DFT results

1. HCOOH* → CHOH* + O* on Ru(10-15) with 1.2 2,3-dimethylbutadiene molecules per nm² preadsorbed, 1.69 nm² cell, dmbd: 2,3-dimethylbutadiene: optB88-vdW//rev-vdW-DF2 (remark: the same calculation in rev-vdW-DF2 missed its lab check on clean surfaces' barriers) E<sub>a</sub> of the reverse step, with the products adsorbed apart as the reference 1.48 eV
2. H<sub>2</sub>O(ads) on Ir(211) with an initial EtCp coverage of 1.6 per nm², 1.82 nm² cell: rev-vdW-DF2 sum of net atomic Bader charges over the adsorbate 0.05 e, ΔΦ (after minus before adsorption) -0.05 eV, highest harmonic vibrational frequency of the adsorbate 3530 cm⁻¹